brookite TiO2 with 4 In for Ti and 2 O vacancies in 8 formula units, fully optimized lattice, most stable atomic arrangement found by HSE06 on r2SCAN+rVV10 geometries (remark: the same calculation in r2SCAN+rVV10 missed its lab check; the rutile cell is probably only metastable; the brookite cell is probably only metastable; the brookite cell is partly reconstructed; these methods wrongly put other TiO2 phases below rutile; the brookite cell's phonons weren't tested) -> relative energy (rutile = 0) -168.3 meV per formula unit
amorphous Ta2N with one Ta atom replaced by Mg, site-averaged by DFT-r2SCAN (remark: a learned potential made the glass) -> q_Bader(Mg) 1.64 e, Bader atomic volume of Mg 5.0 Å³, magnetic moment per Mg atom 0.0 μ_B, separation of the magnesium atom from its closest neighbor 2.08 Å
gas-phase reaction FeCpH(CO)2 → FeCpH(CO) + CO by a collision-limit estimate on r2SCAN-D4//PBE0-D3(BJ) (remark: not checked against measurements) -> log10 of an upper bound on the high-pressure rate constant in s⁻¹ at 200 °C -5.2, log10 of an upper bound on the high-pressure rate constant in s⁻¹ at 300 °C -0.9, log10 of an upper bound on the high-pressure rate constant in s⁻¹ at 400 °C 2.1
EI fragmentation of gaseous Ir(SiH3) to Ir⁺ (Ir(SiH3) + e⁻ → Ir⁺ + SiH3 + 2e⁻) by CCSD(T)//ωB97X-D3(BJ) (remark: not checked against measurements; a ground state's spin is unsure) -> thermochemical threshold at 0 K 11.76 eV
the reaction AlH(CH3)2F* → Al(CH3)2F* + H* on Al/Ir-terminated IrAl(110) by rev-vdW-DF2 -> transition-state Al–H bond length for the bond being broken 2.80 Å, ν_imag of the transition state (magnitude, slab frozen) 342 cm^-1, net atomic Bader charges summed over the adsorbate in the transition state 0.06 e, zero-point energy correction to the forward activation energy -0.07 eV
bare AlN(10-10), C atom (in C5H7O2; bonded to 3 H and C; C-C 1.49 Å) of reacted acetylacetone (enol) (split into C5H7O2 (on Al and N) and H (on N)), coverage 1.08 per nm² by PBEsol ΔSCF on r2SCAN+rVV10 geometries (remark: not checked against measurements; other products may be lower) -> C 1s core-level shift with respect to C bound to 3 H and one C in gas-phase acetylacetone, 1.49 Å from its non-hydrogen neighbour -1.66 eV
BHOC(CH3)(CHC(CH3)(O))* → acac* + BH* on Ru(10-11), acac: acetylacetonate by harmonic transition-state theory on r2SCAN+rVV10//rev-vdW-DF2 (remark: the same calculation in rev-vdW-DF2 missed its lab check on barriers; a lower path, on which other bonds change too, may exist; the barrier may be too low, as DFT didn't follow the whole path) -> 200 °C forward rate constant, log10(k/s⁻¹) 2.4, 300 °C forward rate constant, log10(k/s⁻¹) 4.3, 400 °C forward rate constant, log10(k/s⁻¹) 5.7, common logarithm of the rate constant of the back reaction in s⁻¹ per site, at 300 °C and unit coverages -0.2
Mo(110) slab with a p(2×1) array of O adatoms in threefold-coordinated hollows (½ monolayer), Br atom (bonded to Hf, and to Mo of the surface) of intact adsorbed HfBr4, coverage 0.89 × 10¹⁴ cm⁻² by r2SCAN on r2SCAN+rVV10 geometries (remark: partly dissociated, with a bond stretched by over 18%) -> ground-state Bader charge of Br -0.54 e, q_Bader(Br) with the core hole (hole charge included) 0.01 e, number of electrons gained by the adsorbate on core-hole formation from Bader analysis, which overestimates the charge transfer 0.57